Calculated properties

- hydroxylated m-HfO<sub>2</sub>(-111) slab with 2.3 singly coordinated and 2.3 bridge-bonded OH groups per nm² of surface, N atom (bonded to 3 F, and to Hf of the surface) of intact adsorbed NF3, coverage = 0.76/nm2: r2SCAN ΔSCF on r2SCAN+rVV10 geometries (remark: not checked against measurements; at best metastable, as a reacted form is lower) initial-state contribution to the N 1s core-level shift relative to N bonded to 3 F in gas-phase NF<sub>3</sub> 0.80 eV
- gas-phase DEA reaction TaH<sub>2</sub>F<sub>2</sub> + e⁻ → TaH<sub>2</sub>F + F⁻: ωB97M-V//ωB97X-D3(BJ) (remark: not checked against measurements) thermodynamic threshold energy at 0 K 3.34 eV
- methylated amorphous SiO2 (a model of SiOCH), with 2.8 Si-CH3 and 1.4 OH per nm², reaction O-H* + Ru(EtCp)(NC4H4) → O-Ru(EtCp)* + pyrrole (Ru(EtCp)(NC4H4) = (ethylcyclopentadienyl)(pyrrolyl)ruthenium) at a full inhibitor layer of bis(dimethylamino)dimethylsilane (bound by SiMe2(NMe2)2 + H* → SiC4H12N* + C2H7N; 0.7 per nm²), 1.45 nm² cell, gas at 10 Pa: transition-state theory on optB88-vdW//r2SCAN+rVV10 (remark: not checked against measurements; one patch of a glass that a learned potential made; the slab may have a lower form; with estimated vibrations) −k<sub>B</sub> d ln k<sub>des</sub>/d(1/T) of the gaseous product at 250 °C 0.79 eV, log10 of the rate coefficient for desorption of the gaseous product in s⁻¹ at 250 °C 9.8
- bare W(110), reaction [C6H4N3]H* + HfCp(NMe2)3 → [C6H4N3]Hf(C5H5)(NMe2)2* + HNMe2 (HfCp(NMe2)3 = (cyclopentadienyl)tris(dimethylamido)hafnium) at a full inhibitor layer of benzotriazole (bound by benzotriazole → C6H5N3*; 2.0 per nm²), 1.48 nm² cell, gas at 10 Pa: transition-state theory on rev-vdW-DF2//r2SCAN+rVV10 (remark: not checked against measurements; a spectator ligand has slipped on or left its metal; from a constrained structure, not a true saddle; with estimated vibrations) log10(net TOF / s⁻¹) at 150 °C, without competing reactions -8.6, log10(net TOF / s⁻¹) at 250 °C, without competing reactions -8.3, log10(net TOF / s⁻¹) at 350 °C, without competing reactions -8.1
- (10-17)[1-210] symmetric tilt GB in hcp Ru: DFT-r2SCAN shortest Ru-Ru contact 2.48 Å
- monoclinic (P21/c) HfO2 with Y on 6.25% of the cation sites and compensating vacancies on 1.56% of the O sites, stress-free, one quasi-random Hf30Y2O63 cell: DFT (LDA) (remark: not checked against measurements) average high-frequency dielectric constant ε<sub>∞</sub> 4.91
- the aqueous reaction H2O + GeF3(OSiH3) → SiH3(OH) + GeF3(OH), undissociated molecules at 1 mol/L in pure water, no explicit solvent: r2SCAN-D4/SMD//B3LYP-D4 (remark: checked against only a few measurements) reaction Gibbs energy Δ<sub>r</sub>G at 25 °C -9.6 kJ mol⁻¹
- single N-for-O substitution in an amorphous oxide with cation composition In:Ga:Zn = 3:2:1: DFT-r2SCAN (remark: a learned potential made the glass; not checked against measurements, and a related check on crystals missed; a single hole may be bound too weakly) standard deviation over sites of the effective correlation energy U 0.29 eV
- gas-phase ion-pair dissociation e⁻ + GaH<sub>2</sub>(PH<sub>3</sub>) → GaH(PH<sub>3</sub>)⁺ + H⁻ + e⁻: CCSD(T)//ωB97X-D3(BJ) (remark: not checked against measurements) thermodynamic threshold energy at 0 K 8.56 eV
- an isolated pair of neutral Mg and Xe atoms, lowest electronic state found, relative to the separate atoms: scalar-relativistic r2SCAN (remark: not checked against measurements) E<sub>int</sub> at R = 1.8 Å 9.530 eV, E<sub>int</sub> at R = 2 Å 5.255 eV, E<sub>int</sub> at R = 2.2 Å 3.002 eV, E<sub>int</sub> at R = 2.4 Å 1.783 eV, E<sub>int</sub> at R = 2.6 Å 1.092 eV, E<sub>int</sub> at R = 2.8 Å 0.682 eV
- hexagonal La<sub>2</sub>O<sub>3</sub> (P-3m1), lanthanum–oxygen divacancy (V<sub>La</sub>–V<sub>O</sub>), charge -2, spin 1/2, on the O site with 4 La at a mean 2.39 Å, about Cs symmetry, nucleus: La with 7 O at 2.36 to 2.75 Å, 5.51 Å from the atom with the most spin: DFT-HSE06 Voronoi spin population of the atom 0.001 electrons
- β-Si<sub>3</sub>N<sub>4</sub> (0001) with surface densities of 6.0 nm⁻² for NH<sub>2</sub> and 6.0 nm⁻² for NH, C atom (in C7H14HfN3; bonded to 3 H and N; one of 2 alike) of the adsorbed product of the step N-Hf(C5H5)(NMe2)2* + N2H4 → N-Hf(C5H5)(NMe2)(NHNH2)* + HNMe2 (earlier: HfCp(NMe2)3 binds at N-H and loses NMe2 as HNMe2), coverage = 0.67/nm2: r2SCAN ΔSCF on r2SCAN+rVV10 geometries (remark: its lab check passed, but had no case like this; the product may have lower forms) binding energy E<sub>b</sub> of the carbon 1s level with respect to the vacuum level of the surface without adsorbates (calibrated to one measured line) 289.63 eV
- amorphous In-Zn oxide (In:Zn = 1:1), In atom (bonded to 5 O at 2.06 to 2.31 Å), defect-free, quenched sample 4: DFT-r2SCAN (remark: such values missed their lab check, which had only other elements; a learned potential made the glass) ¹¹⁵In quadrupole coupling C_Q (eQV_zz/h) 201 MHz, EFG asymmetry parameter η 0.79
- zinc-blende GaSb, silicon at the gallium position (Si<sub>Ga</sub>), best-case growth conditions for incorporation, μ_Si = 0 eV and μ_Ga = -0.42 eV with the elemental standard states as zero: r2SCAN+rVV10 with HSE06 band edges + a hydrogenic model with r2SCAN's band mass (remark: an unsure finite-size correction; not converged with the cell's size; not checked against measurements) formation energy at the VBM for charge state 0 1.17 eV
- N(CH<sub>3</sub>)<sub>2</sub>-covered Si-terminated CoSi<sub>2</sub>(111), lateral cell area: 1.12 nm²: RPBE//rev-vdW-DF2 (remark: not checked against measurements; the surface itself rearranges; the thin slab's top layer has slid) coverage-dependent average formation energy per adsorbate, θ = 6.3 nm⁻², relative to CH<sub>4</sub>, NH<sub>3</sub> and H<sub>2</sub> in the gas phase 3.37 eV
- amorphous InGaZnO_x (In/Ga/Zn molar ratio 3/1/1), O atom (bonded to 4 In at 2.12 to 2.31 Å), defect-free, melt-quenched sample 3: LAK on r2SCAN geometries (remark: such values missed their lab check; a learned potential made the glass) C_Q (e²qQ/h) of ¹⁷O 5.25 MHz
- a-HfO<sub>2</sub>/ML-MoS<sub>2</sub>, Hf atom (bonded to 6 O at 1.98 to 2.28 Å; 2.7 Å from the defect's centre; 2.3 Å into the amorphous HfO2 from the interface) at interstitial H (charge +1; 0.2 Å into the amorphous HfO2 from the interface) in a stack: HSE06 ΔSCF on HSE06+D3(BJ) geometries (remark: atoms' shifts narrowly missed their lab check; one small model of the interface; the frozen core made Hf's shifts 21% too large in test molecules) Hf 4f core-level shift relative to the same atom in the defect-free structure 0.64 eV
- H_i in amorphous InGaZnO<sub>4</sub> with a low mass density of 4.75 g/cm³, q = -1, hydroxyl with O–Zn = 1.91 Å and O–In = 2.26 Å, next O at 1.75 Å from H: DFT-r2SCAN (remark: a learned potential made the glass; this method's wavenumbers just missed their lab check) harmonic vibrational frequency of the O-H stretch 3428 cm^-1, O–H bond distance 0.977 Å, Bader net charge on hydrogen 0.57 e
- amorphous InGaZnO_x (In/Ga/Zn molar ratio 1/1/4), Zn atom (bonded to 4 O; 3.97 Å from the defect) at interstitial H (charge +1; as a hydroxyl; nearest metals Zn at 2.5 Å, Zn at 2.5 Å, Zn at 2.6 Å, Zn at 2.7 Å and Ga at 3.2 Å): DFT-r2SCAN (remark: not checked against measurements; a learned potential made the glass; without the cell's charged background, about 0.2 eV higher per unit of positive charge; with the core hole its sign may differ) initial-state Zn 1s binding energy relative to the average for zinc in the defect-free film 0.54 eV, initial-state ΔBE(Zn 1s) vs. the same atom without the defect 0.02 eV
- OH-terminated α-Al<sub>2</sub>O<sub>3</sub>(0001) with 15.3 bridging OH nm⁻², band of the bend of OH bonded to two Al (mixed with the bend of OH bonded to two Al and Hf; the lower in wavenumber of 2 such; 3 modes per cell) at the reacting site after the step O-H* + HfI4 → O-HfI3* + HI, A<sub>cell</sub> = 1.4 nm²: r2SCAN+rVV10 (remark: such values missed their lab check in r2SCAN+rVV10; the product may have lower forms) ω<sub>harm</sub> (intensity-weighted mean) 838 cm^-1
- the gas-phase protolysis Ni(acac)2 + N2H4 → Ni(NH2NH)(acac) + Hacac, Hacac: acetylacetone (enol), acac: acetylacetonate: ωB97X-D3(BJ) (remark: a ground state's spin is unsure; spin-contaminated) singlet TS entropy with respect to the isolated reactants (step 1 of 2, 298 K, 1 bar) -185.3 J/(mol K), ZPE correction to the TS enthalpy relative to the isolated reactants (singlet surface, step 1 of 2) 5.0 kJ mol⁻¹
- S(ads) on bare Cu(111), atomic adsorption, adsorbate loading of 1.14 per nm²: rev-vdW-DF2 (remark: the same calculation in r2SCAN+rVV10 missed its lab check) E<sub>ads</sub> (negative for stable adsorption) -4.54 eV
- Al<sub>3</sub>Ta (I4/mmm), 0.2 at% Al above stoichiometry, D0_22 (tI8) polymorph: r2SCAN + transition-state theory with r2SCAN vibrations (remark: this method missed its lab check on diffusion in compounds; a lower path may exist) E<sub>a</sub> of the formula-unit net-transport diffusivity (not tracer) at 300 °C, ⊥ c 4.53 eV, log10 of the mass-transport (not tracer) diffusion coefficient of whole formula units in cm²/s at 100 °C in the basal plane -61.9, log10 of the mass-transport (not tracer) diffusion coefficient of whole formula units in cm²/s at 300 °C in the basal plane -40.5, log10 of the mass-transport (not tracer) diffusion coefficient of whole formula units in cm²/s at 400 °C in the basal plane -34.6, frequency factor for net diffusion of entire formula units perpendicular to the c axis (not tracer diffusion) 0.2 cm²/s, activation volume of the effective mass-transport diffusion coefficient of complete formula units, non-tracer, ⊥ c 0.82 atomic volumes
- Ga-Zn-O in the amorphous phase (Ga:Zn at. ratio 1:5), Zn atom (bonded to 4 O; 3.09 Å from the defect) at interstitial H (charge -1; as a hydroxyl; nearest metals Ga at 2.4 Å, Zn at 2.5 Å, Zn at 2.5 Å, Zn at 2.6 Å and Zn at 3.0 Å): DFT-r2SCAN (remark: such values missed their lab check; a learned potential made the glass; it may ionize in a larger cell; metals trap two of the electrons, and in HSE06 such forms are almost never as stable as charge +1; includes a lasting rearrangement of the glass; the sign means little, as η is near 1) C_Q(⁶⁷Zn) -20.6 MHz, EFG asymmetry parameter η 0.94